{"formula": "LaYAgZn", "sg": "F4̄3m, no. 216", "xc": "r²SCAN+SOC", "remark": "doubtful: it includes the strain energy of another functional's geometry", "formation energy [eV/atom]": -0.3}
{"formula": "ordered In₀.₅Ga₀.₅P", "sg": "P3m1, no. 156", "xc": "vdW-DF-cx", "remark": "doubtful: it includes the strain energy of another functional's geometry", "formation energy [eV/atom]": -0.2}
{"formula": "MgHg₂Te₃", "sg": "Cmc2₁, no. 36", "xc": "TM", "remark": "doubtful: it includes the strain energy of another functional's geometry", "formation energy [eV/atom]": -0.3}
{"formula": "ordered LaGa₀.₅Al₃.₅", "sg": "P4̄m2, no. 115", "xc": "hybrid DFT (HSE06)", "formation energy [eV/atom]": -0.4}
{"formula": "SrZn₂Al₂", "sg": "I4/mmm, no. 139", "xc": "TM", "remark": "doubtful: it includes the strain energy of another functional's geometry", "formation energy [eV/atom]": -0.2}
{"formula": "CaScSb", "sg": "I4/mmm", "xc": "vdW-DF-cx", "remark": "doubtful: it includes the strain energy of another functional's geometry", "formation energy [eV/atom]": -0.9}
{"formula": "TaRu5", "sg": "P-62m", "xc": "MACE-MPA-0 (machine-learned potential)", "formation energy [eV/atom]": -0.1}
{"formula": "tetragonal perovskite CsSrCl₃", "xc": "DFT (PBEsol)", "formation energy [eV/atom]": -2.4}
{"formula": "Mn₃Co₅Ni₂", "sg": "P4/mmm, no. 123", "xc": "DFT (r2SCAN)", "remark": "not the ground state; doubtful: it includes the strain energy of another functional's geometry", "formation energy [eV/atom]": 0.1}
{"formula": "La5YAg4", "sg": "P4/mmm", "xc": "OFR2", "remark": "doubtful: it includes the strain energy of another functional's geometry", "formation energy [eV/atom]": -0.2}
{"formula": "BaSrGa₄Te₈", "sg": "C222, no. 21", "xc": "DFT (PBEsol)", "formation energy [eV/atom]": -0.7}
{"formula": "Y₂ScGaN₄", "sg": "C2/m, no. 12", "xc": "DFT (PBEsol)", "formation energy [eV/atom]": -1.4}